GW (G₀W₀@PBE) run on rutile (TiO2), -2% axial strain in the [001] direction finished: calculated bandgap = 3.3 eV [experiment: unstrained TiO2 (rutile, P42/mnm): band gap = 3.0 eV]
revTPSS run on Hf8C5 (space group R-3m), -2% equibiaxial strain in (0001) finished: calculated bandgap = 0.0 eV
GW (G₀W₀@PBEsol) run on ordered Ge0.25Si0.75O2 (space group C2/m) finished: calculated bandgap = 6.6 eV
DFT (LDA) run on Fe4CoPtNi2 (space group P4mm) finished: calculated bandgap = 0.0 eV
MS2 run on rock-salt CsCl (space group Fm-3m), at 2 GPa finished: calculated bandgap = 5.7 eV [experiment: CsCl (CsCl type, Pm-3m) at ambient pressure: band gap = 8.3 eV (mostly low-temperature values)]
optB86b-vdW run on HfZr2O6 (space group P-3m1) finished: calculated bandgap = 3.4 eV
PBEsol+SOC run on rocksalt SnSe (space group Fm-3m) finished: calculated bandgap = 0.2 eV [experiment: SnSe (phase not stated): band gap = 0.9 eV (indirect, bulk)]
HSE06@PBE run on BaSrZr2O6 (space group Imm2), -1% biaxial strain in the (010) plane finished: calculated bandgap = 5.5 eV